{"compound": "wurtzite AlN with zirconium substituted on 6.25% of cation sites and a compensating cation-vacancy concentration of 2.08% of cation sites", "system": "(0001) film at 0% biaxial strain, one quasi-random Al44Zr3N48 cell, single domain", "method": "r2SCAN+rVV10", "remark": "this method missed its lab check", "piezoelectric constant d33,f of a clamped film (along its normal) [pm/V]": 6.53}
{"compound": "LiNbO3-type LiTaO3", "system": "Cu-on-Li substitution (CuLi)", "method": "HSE06 hybrid DFT", "remark": "the carriers may be the host's own; a charge may not be stable; this method missed its lab check", "highest stable charge [e]": 4}
{"compound": "substitutional Cl at the O site in a-InGaZnO with In:Ga:Zn = 1:3:2", "system": "at an O site originally bonded to Ga at 1.89 Å, Zn at 1.99 Å, Zn at 1.99 Å, Zn at 2.00 Å", "method": "HSE06 hybrid DFT", "remark": "a learned potential made the glass; not checked against measurements; one site in one model; the ion has left its site, so it's more like an interstitial near a neutral vacancy; includes a lasting rearrangement of the glass", "transition level below conduction band (+1/-1) [eV]": -0.71}
{"compound": "isolated Hf atom on substrate-free 1H-MoS2 single layer with a same-side S vacancy pair on nearest-neighbour sites of the upper face", "system": "at its deepest site", "method": "r2SCAN+rVV10", "height above the sheet's mid-plane [Å]": 2.05, "Bader charge of Hf [e]": 1.59, "Hirshfeld moment of Hf [μB]": 0.00, "net spin moment [μB]": 0, "shortest Hf-S distance [Å]": 2.44, "shortest Hf-Mo distance [Å]": 2.62}